First-principles data

* isolated Ir adatom on clean wurtzite ZnO(10-10): GGA-PBEsol (remark: the same calculation in r2SCAN+rVV10 missed its lab check on barriers; the adatom is metastable, as it's lower once it enters or rearranges the surface; it may sink or react before it hops; assumes that the spin changes freely along the path) hopping diffusion barrier E_hop along the lowest-barrier direction 0.756 eV, E_a for hopping along the second-fastest diffusion direction 2.110 eV
* bare Cu(100), N atom (in N2; bonded to N, and to Cu of the surface) of reacted N2O (split into N2 (on Cu) and O (on Cu)), coverage 0.99 per nm²: RPBE ΔSCF on r²SCAN+rVV10 geometries (remark: not checked against measurements; other products may be lower) N 1s XPS BE shift (ref. N bonded to N in N2O gas, adsorbate-free surface WF added) -3.49 eV
* reaction SiH4* → SiH3* + H* on Si-terminated CoSi2(111) precovered with 3.4 acac per nm², 1.49 nm² cell, acac: acetylacetonate: r²SCAN+rVV10//rev-vdW-DF2 (remark: the same calculation in rev-vdW-DF2 missed its lab check on clean surfaces' barriers; the layer has a lower arrangement that the search missed; the surface itself rearranges; counts from the reactant's rearranged layer; the top may be too high, as its layer is in a higher form than the reactant's) E_TS − E(gas-phase reactant) 2.01 eV
* free-standing (001) slab of polar orthorhombic (Pca21) ZrO2 with 6 cation layers, polar axis c, 1×2 cell, 2 OH⁻ on the positive face and 2 H⁺ on the negative face, co-doped with 1 Al for Zr and 1 F for O per 53 Å² cell, dopants in the middle layers: one-shot HSE06 on r²SCAN+rVV10 orbitals and geometries (remark: not checked against measurements; includes a rearrangement of a face) E_sol per Al (corundum + HF → monoclinic ZrO2 + H2O) -0.210 eV per Al
* the intermediate in the aqueous oxidation of the Ga-As bond of Ga(OH)2(H2O)-AsH2 (a cluster model of GaAs) by H2O2, 3 further explicit waters, etchant at 1 mol/L, multistep oxidation; at this point: with the bond whole and a new group other than water on the metal: B3LYP-D4/C-PCM distance between the central Ga and the leaving As 2.421 Å
* baddeleyite-type HfO2, C substituting for O neighboring Ba substituting for Hf, charge +1, spin 1/2, on the O site with 3 Hf at a mean 2.08 Å, about C1 symmetry, nucleus: C with 2 O at 1.40 to 1.42 Å and 2 Hf at 2.37 to 2.46 Å, part of the defect and with the most spin: r²SCAN on HSE06 geometries (remark: this charge is never the stable one; in a test radical the isotropic part was over 25% off the all-electron value) ¹³C Fermi contact term a 170 MHz, ¹³C anisotropic hyperfine parameter b (A∥ = a + 2b) 71.2 MHz
* WSi2, (4 3 -1) face, C11b structure, unreconstructed step edge on a vicinal of (110), 2nd-lowest-energy termination (PBEsol, μ at the midpoint between the pure-element limits), minimum coordination 5 on Si, 1 Si atom per period beyond what bulk and terraces contain: LDA on rescaled PBEsol geometries (remark: not checked against measurements) γ_surf (chemical potentials midway between the pure elements' limits) 2.71 J/m²
* Ti substituted for Si at the (211) twin boundary of C11b-type MoSi2, 0.85 nm² per solute atom: RPBE (remark: not checked against measurements) energy of the solute at its most stable segregation site minus that on a substitutional site in bulk MoSi2 -2.04 eV
* clean Si(001)-2×1, gain peak (mostly the scissor of BH2 bonded to Si and Sn) in the infrared difference spectrum (after less before, reacting groups only, field normal to the surface, 20 cm-1 line width) of the step BH3(g) → BH2* + H* (at the two atoms of one dimer (bare Si and bare Sn)), 2.4 nm² cell: r²SCAN+rVV10 (remark: the product may have lower forms) harm. freq. 1063 1/cm
* amorphous Zr2Al2O7, reaction Al-O + HCl → Al-Cl + H-O of one molecule with one Al-O bond, at one 1.83 Å bond picked as typical, with the attacked Al bonded to 4 O, and the leaving O to 3 Al and 1 Zr at angles of 92°, 101° and 110° to the bond: PBE0-D3(BJ) on r²SCAN+rVV10 geometries (remark: a learned potential made the glass) theoretical zone-center band gap of the bare supercell before adding the molecule 5.81 eV
* antipolar orthorhombic (Pbca) HfO2 with Y on 6.25% of the cation sites and compensating vacancies on 1.56% of the O sites, clamped to the polar phase's (001) plane at +2% biaxial strain, in its own lowest orientation, one quasi-random Hf30Y2O63 cell: r²SCAN+rVV10 average QTAIM atomic charge of Y 2.26 e, average QTAIM atomic charge of Hf 2.73 e, average QTAIM atomic charge of O -1.37 e
* a bilayer of GaSe-type In2SSe (S-In-In-Se from the bottom) in AbbA BaaB stacking, sites lettered from the bottom, anions in capitals: optB86b-vdW (remark: not checked against measurements) potential step ΔV (upper minus lower vacuum) 393.0 mV, interlayer shear frequency ω_S in the rigid-layer model 12.8 1/cm, interlayer breathing mode frequency in the rigid-layer approximation 25.6 1/cm
* interstitial O near the interface of amorphous HfO2 on amorphous InGa3Zn2O8, 1.0 Å into the amorphous InGa3Zn2O8 from interface 2, bonded to 1 Hf + 1 In + 2 O at charge +2, bonded to 2 Hf + 1 In at charge -2: HSE (remark: one site in one model; not converged with the cell's size; this method missed its lab check) effective correlation energy U for defect charge q = +1 0.86 eV
* (01-12) facet of InF3, ligand transfer F* + Si(CH3)3(NMe2) → NMe2* + SiF(CH3)3, which hands NMe2 to a top In atom (originally bonded to 6 F), periodic surface cell, 1.17 nm² in area: HSE06-D3(BJ)//r²SCAN+rVV10 (remark: r2SCAN+rVV10 missed its lab check on barriers; a lower path may exist) barrier height measured from the adsorbed state 0.85 eV, relative energy of the transition state, with the separated reactants as zero -0.12 eV, reverse activation barrier relative to the adsorbed products 0.60 eV
* Nb_W+P_S complex, two substituents on neighbouring sites, in isolated free-standing monolayer 2H-WS2: HSE (remark: not checked against measurements) complex binding energy for neutral pair from neutral constituents (isolated defects minus complex) 0.01 eV
* polar orthorhombic (Pca21) HfO2 with La on 6.25% of the cation sites and H on 3.12% of the anion sites, stress-free, one quasi-random Hf30La2O62H2 cell, uniform polarization reversal with oxygen crossing the cation planes, through Pbcm: r²SCAN+rVV10 mean anion shift relative to the cation sublattice 0.710 Å, Z* of an anion averaged over its travel -1.97 e
* 4H-SiC, P substituting for Si neighboring Al substituting for Si, 4H polytype, charge 0, C1 symmetry, atom: the defect's P, with 4 C as neighbours: HSE06 at r²SCAN's lattice ω_E (stiffest axis, all other atoms clamped) 549 1/cm
* amorphous Ga-Zn oxide (Ga:Zn = 1:1), O atom (bonded to 1 Ga and 3 Zn; 3.27 Å from the defect) at an O vacancy holding one H (charge -1; as H on metal; the missing O was bonded to 2 Ga and 1 Zn; nearest metals Zn at 1.7 Å, Ga at 1.7 Å, Ga at 2.1 Å, Zn at 3.4 Å and Ga at 3.5 Å): HSE06 on r²SCAN geometries (remark: such values missed their lab check; a learned potential made the glass; metals trap two of the electrons) oxygen-17 quadrupolar coupling C_Q -2.82 MHz
* ordered Mg0.25Zn0.75Se in P-43m, #215, Sb substituting for Mg, atomically ordered alloy: DD-RSH-CAM q_max (stable charge states) 3 e, lowest value of q among the stable charge states -1 e
* Ru(0001), with a quarter layer of O in hcp hollows (2×2), N atom (bonded to 2 C and Hf; N-C 1.45 to 1.46 Å, N-Hf 2.06 Å) of intact adsorbed Hf(NEt2)4, coverage 0.57 per nm²: PBEsol ΔSCF on r²SCAN+rVV10 geometries (remark: not checked against measurements; a charge-transfer final state, so the main line may lie higher) core-level N 1s binding-energy shift (relative to N bonded to 2 C and Hf in gaseous Hf(NEt2)4, after adding the adsorbate-free surface's work function) -0.14 eV
* polar orthorhombic HfO2 (space group 29) with cation-site In at 6.25% and compensating O vacancies on 1.56% of the O sublattice, (001) film, 0% biaxial strain, Hf30In2O63 SQS cell, homogeneous polarization switching with polar and spacer layers interchanged: GGA-PBEsol (remark: not checked against measurements) barrier height for polarization switching 65.3 meV per formula unit, ΔE between final and initial polarization states, E_final − E_initial, with dopants kept on their original sites 8.8 meV per formula unit, c-axis spontaneous polarization, half the polarization change on switching 50.7 μC cm⁻²
* ScAl in Pm-3m, #221, Sn in solid solution, rich limits from the elemental reference phases or the onset of spontaneous vacancy formation, neglecting secondary compound phases: r²SCAN (remark: this method missed its lab check; may not be converged with the cell's size; this route is in doubt) equilibrium E_a for Sc-vacancy-assisted diffusion from the ground-state site, Sc-rich 4.63 eV, Al-rich equilibrium activation enthalpy of diffusion via V_Sc, with its most stable site as the zero of energy 1.68 eV
* Ge4Se3S in P-1, I on Se's site, an ordered alloy, on the 2i site with 3 Ge neighbours at a mean 2.57 Å, with the pure elements as reservoirs: rev-vdW-DF2 with HSE06 band edges (remark: not checked against measurements) formation energy for E_F in the middle of the band gap 0.80 eV, q minimizing the formation energy E_f(q) at E_F = E_g/2 above the VBM 1 e
* hfac (hexafluoroacetylacetonate) H-loss step Ir(hfac)(CO)2* → Ir(CF3C(O)CC(CF3)O)(CO)2* + H* on Ir(111) precovered with 5.0 O per nm², 1.61 nm² cell, hfac: hexafluoroacetylacetonate: optB88-vdW//rev-vdW-DF2 (remark: the same calculation in rev-vdW-DF2 missed its lab check on clean surfaces' barriers; the barrier may be far too high, as the path may not begin at the reactant's lowest pose) forward barrier E_a,fwd, referenced to the adsorbed reactant 1.47 eV, E_TS − E(gas-phase reactant) -1.03 eV, coverage-induced shift of the transition-state energy from its clean-surface value, both relative to the gas phase 0.63 eV
* diffusion of the interstitial N in bulk RhAl: r²SCAN (remark: this method missed its lab check) migration barrier E_m 0.23 eV
* In3AlAs4 in P-43m, Pt on In's site, an ordered alloy: r²SCAN+rVV10 with HSE06 band edges (remark: a charge may not be stable) q_max (stable charge states) 2 e
* initially bare Nb(110), after adsorbing 13.0 Br per nm², removal of one surface atom as NbBr5(g), 0.92 nm² cell: RPBE//r²SCAN+rVV10 (remark: not checked against measurements; a rebuilt layer, which a real surface needn't reach; an upper bound) removal energy at the easiest site found, with any ligands taken from the surface -1.34 eV
* wurtzite AlN with Y on 33.3% of the cation sites, (0001) film at -3% biaxial strain, one quasi-random Al32Y16N48 cell, lowest unconstrained path found for polarization reversal in 48 formula units: HSE06 on r²SCAN+rVV10 geometries theoretical band gap E_g (at the transition state) 3.79 eV
* V_O near the HfO2/GaAs(110) interface, a-HfO2, 3.2 Å from interface 1 = upper GaAs(110) surface in contact with HfO2, 4×Hf coordination: HSE (remark: one site in one model; shallow levels aren't counted; a lower structure may be missing) q(E_F = E_VBM), GaAs 2 e, lowest-energy charge state with the Fermi level at the GaAs CBM 0.00 e
* the reaction Rh(C2H4)2(acac)* → Rh(CH3C(O)CHC(CH2)O)(C2H4)2* + H* on Rh(111) precovered with 15.9 Si per nm², 1.57 nm² cell, acac: acetylacetonate: r²SCAN+rVV10//rev-vdW-DF2 (remark: the same calculation in rev-vdW-DF2 missed its lab check on clean surfaces' barriers; the slab's lower magnetic state isn't used) forward barrier E_a,fwd, referenced to the adsorbed reactant 1.85 eV, reverse barrier referenced to the products adsorbed separately 3.71 eV, E_TS − E(gas-phase reactant) 0.80 eV
* α-quartz SiO2, Sn substituting for Si neighboring Al substituting for Si, μ_tot(q = +1) = 2 μB, μ_tot(q = 0) = 1 μB, q = 0 in a metastable atomic configuration: HISS (remark: this method missed its lab check) (0/+) charge transition level above the VBM 0.75 eV, (0/+) charge transition level below the CBM 8.22 eV
* alpha-Al2O3 in R-3c, #167, Al-site vacancy neighboring Zn substituting for Al, charge -2, spin 1, about C1 symmetry, nucleus: Al with 6 O at 1.80 to 2.06 Å, 1.87 Å from the atom with the most spin: r²SCAN on HSE06 geometries e²qQ/h of ²⁷Al 1.52 MHz, integrated spin magnetization in the atom's Voronoi volume -0.005 electrons